First-principles data

crystal  symmetry  case  functional  remark  highest phonon wavenumber at q = 0 (without LO–TO splitting) [1/cm]
CaVNiAs₂  I4̄m2, no. 119  cell parameters taken from SrVNiAs₂  DFT-PBEsol  without LO-TO splitting  309
In₄P₂AsSb  P3m1, no. 156  (0001) biaxial strain, ε = -2%  PET-OMAD-S (machine-learned potential)  without LO-TO splitting  317
La₂YO₃  P3̄m1, no. 164  (0001) biaxial strain, ε = -1.2%  DFT-r2SCAN  without LO-TO splitting  393
InGaPSb  P21/m  on the lattice of InAlPSb  DFT-PBEsol  without LO-TO splitting  306
BaSiF6  Fm-3m  +3% biaxial strain in the (001) plane  DFT-PBEsol  without LO-TO splitting  684
Na2Bi2O2SSe  P4mm  +1.5% uniaxial strain along [001]  r2SCAN+D4  without LO-TO splitting  454
CdZn₂In₂O₆  R3m, no. 160  under 5 GPa  DFT-r2SCAN  without LO-TO splitting  709
In₄AlGaN₆  Pm, no. 6  -  PET-OMat-S (machine-learned potential)  without LO-TO splitting  647